With DFT-r2SCAN, we obtain for Cl₆LaRb₃(010) surface in No. 12 (12.0 Å slab) a valence band maximum below the vacuum level of 7.31 eV.
With rMS-RPBEl, we obtain for LaO₄Ta(101) surface in No. 88 (14.6 Å slab) a valence band maximum below the vacuum level of 5.07 eV.
With DFT-r2SCAN, we obtain for a sheet of Sr2SeBr2 a valence band maximum below the vacuum level of 7.00 eV.
Calculations on CuSScSe₂Sr(110) surface in No. 63 (11.2 Å slab) with MS-B86bl yield a valence band maximum below the vacuum level of 4.55 eV.
With DFT (LDA), we obtain for AuH₂Li(101̄0) surface in No. 166 (9.1 Å slab) a valence band maximum below the vacuum level of 4.61 eV.
With DFT (LDA), we obtain for Cu₂O₂Se₂Sr₂Zn(100) surface in No. 139 (6.0 Å slab) a valence band maximum below the vacuum level of 3.50 eV.
With DFT-r2SCAN, we obtain for CSi₆Sn(010) surface in No. 8 (5.5 Å slab) a valence band maximum below the vacuum level of 5.03 eV.
With rMGGAC, we obtain for a (001)-cut slab of Ca₂CdO₃ (thickness ≈ 10 Å, indexed as {110} in the underlying cubic cell, Sr substituted for the outermost Ca) a valence band maximum below the vacuum level of 2.69 eV.
Calculations on Al₃As₂Sb(101̄0) surface in No. 186 (3.6 Å slab) with HLE16 yield a valence band maximum below the vacuum level of 6.37 eV.
With DFT-HSE06, we obtain for AuGaTe₃(010) surface in No. 2 (12.8 Å slab) a valence band maximum below the vacuum level of 4.85 eV.
With DFT-HSE06, we obtain for Al₂MoO₆(001) surface in No. 136 (8.6 Å slab) a valence band maximum below the vacuum level of 6.26 eV.
With DFT (LDA), we obtain for a 2D form of Al₂B₄N₅P in No. 146 (number of layers: 2) (remark: doubtful) a valence band maximum below the vacuum level of 5.65 eV.
Calculations on Ba₂S₆Th(100) surface in No. 137 (10.9 Å slab) with DFT-HSE06 yield a valence band maximum below the vacuum level of 4.92 eV.
With rev-vdW-DF2, we obtain for a sheet of Sb3AsS6 in Pmc21 (2 layers) (remark: doubtful) a valence band maximum below the vacuum level of 5.86 eV.
Calculations on the (010) surface of MgLa2ZrO6 in P21/c (8.6 Å film) with DFT-PBEsol yield a valence band maximum below the vacuum level of 5.62 eV.
Calculations on Al₃As₃Ga₃PSb₂(010) surface in No. 8 (6.1 Å slab) with DFT-PBEsol yield a valence band maximum below the vacuum level of 5.17 eV.
Calculations on BiMgO₃(112̄0) surface in No. 148 (5.6 Å slab) with HISS+SOC yield a valence band maximum below the vacuum level of 8.04 eV.
Calculations on a (101̄0)-cut slab of CaCdCs₂I₆ (~7 Å thick, outermost I replaced by Cl) with DFT-PBEsol yield a valence band maximum below the vacuum level of 5.41 eV.
Calculations on a (100) film of Ba2OHI (about 12 Å thick (on the ordered crystal's own axes), with Ca for the outermost Ba) with sX-LDA yield a valence band maximum below the vacuum level of 5.88 eV.
Calculations on Br₄CaTl₂(001) surface in No. 12 (15.8 Å slab) with GAM yield a valence band maximum below the vacuum level of 5.98 eV.
Calculations on a sheet of Sc2O2ClBr in Pmm2 (1 layer) with rVV10 (remark: doubtful) yield a valence band maximum below the vacuum level of 7.44 eV.
With DFT-HSE06, we obtain for CdS(010) surface in No. 59 (12.7 Å slab) a valence band maximum below the vacuum level of 6.53 eV. Measurements on CdS (phase not stated) find an ionisation energy of 7.26 eV (photothreshold).
With DFT-r2SCAN, we obtain for Ba₂Se₃(110) surface in No. 109 (12.8 Å slab) a valence band maximum below the vacuum level of 4.82 eV.
With TASK, we obtain for HoO₄V(100) surface in No. 141 (7.1 Å slab) a valence band maximum below the vacuum level of 6.32 eV.
Calculations on a sheet of SnGeSe2 in P21/c (2 layers) with DFT-HSE06 yield a valence band maximum below the vacuum level of 4.95 eV.
Calculations on O₆PtRa₂Sr(110) surface in No. 225 (6.1 Å slab) with DFT-HSE06 yield a valence band maximum below the vacuum level of 4.54 eV.
Calculations on NiO₄Ta(110) surface in No. 109 (9.3 Å slab) with DFT-PBEsol yield a valence band maximum below the vacuum level of 7.13 eV.
With DFT-HSE06, we obtain for BiCsSTe(112̄0) surface in No. 160 (13.0 Å slab) a valence band maximum below the vacuum level of 4.49 eV.
Calculations on Cu₂GeHgS₃Se(010) surface in No. 8 (3.9 Å slab) with HISS yield a valence band maximum below the vacuum level of 6.88 eV.
Calculations on AgGaS₄Zn₂(100) surface in No. 121 (13.7 Å slab) with DFT-HSE06 yield a valence band maximum below the vacuum level of 6.81 eV.
With TM, we obtain for MgN₂Zr(101) surface in No. 141 (16.0 Å slab) a valence band maximum below the vacuum level of 4.18 eV.
With DFT-r2SCAN, we obtain for Be₂MgS₅Zn₂(112̄0) surface in No. 160 (3.7 Å slab) a valence band maximum below the vacuum level of 6.71 eV.